Simulation summary

Q: What does rev-vdW-DF2 give for atomic H adsorbed on Si-terminated IrSi(011) (axes b < a < c) precovered with 7.6 Si per nm² (1.57 nm² cell)?
A: The shortest bond from adsorbate H to surface Si is 1.50 Å.

Task: estimate the DFT-r2SCAN result for an O atom (bonded to 3 Ga; 3.36 Å from the defect) at interstitial H (charge -1; as H on metal; nearest metals Ga at 1.6 Å, Ga at 1.8 Å, Ga at 3.3 Å, Ga at 3.3 Å and Ga at 3.4 Å) in amorphous Ga2O3 (remark: such values missed their lab check; a learned potential made the glass; usually not the lowest form at this charge).
Answer: quadrupole coupling C_Q of ¹⁷O -4.91 MHz and field-gradient asymmetry η 0.89

Task: estimate the optB88-vdW//rev-vdW-DF2 result for SiH2I adsorbed at Ni/Si-terminated NiSi(111) with 1.3 nm⁻² of pre-adsorbed iPr-amd (1.54 nm² cell, iPr-amd: N,N'-diisopropylacetamidinate) (remark: the same calculation in rev-vdW-DF2 missed its lab check on clean surfaces; the clean surface's cell may differ in width).
Answer: change in adsorption energy from the clean surface (positive if weaker) 0.16 eV

Q: What does DD-r2SCAN give for a Re-for-Al substitution in alpha-alumina (total magnetization (μB): 3 for q = +1, 2 for q = 0) (remark: such barriers missed their lab check, and real ones can be far lower)?
A: The Marcus capture barrier (electron capture at charge +1) is 2.26 eV.